DFT results

Within LDA on r2SCAN+rVV10 geometries, a free-standing (101) film of 6 cation layers cut from tetragonal (P42/nmc) Hf0.5Zr0.5O2 (indexed on a 3.6 × 3.6 × 5.2 Å cell, Hf and Zr in alternate planes, bare, doped with 1 Ta for Hf and 1 N for O per 45 Å² cell, dopants in the middle layers) (remark: not checked against measurements; the doped film is only metastable) is found to have a solution energy, taking up monoclinic TaON and giving off monoclinic HfO2 of 0.658 eV per Ta and a size of the change in the vacuum-level discontinuity caused by doping of 0.00 eV. a freestanding anatase (I41/amd) TiO2 (101) slab with 6 cation layers (2×1 cell, bare, doped with 1 Ta for Ti and 1 N for O per 39 Å² cell, dopants in the second cation layer) was studied in r2SCAN on r2SCAN+rVV10 geometries (remark: not checked against measurements), where its solution energy (taking up monoclinic TaON and giving off rutile TiO2) equals 0.319 eV per Ta and its change in vacuum-level offset upon doping (face nearer the dopants minus far face) equals 0.30 eV.